{"formula": "wurtzite AlN", "sg": "P63mc", "case": "Mn on Al's site, charge +1, spin 3/2, about Cs symmetry, nucleus: Al with 4 N at 1.87 to 1.95 Å, 3.08 Å from the atom with the most spin", "xc": "DD-PBE0 on HSE06 geometries", "²⁷Al quadrupolar coupling constant [MHz]": 7.53, "∫(ρ↑ − ρ↓) dV over the atom's Voronoi cell [electrons]": 0.004}